First-principles data

Calculations on TaNaN2 (R-3m) with r²SCAN+rVV10 yield a V/N of 11.8 Å³ per atom.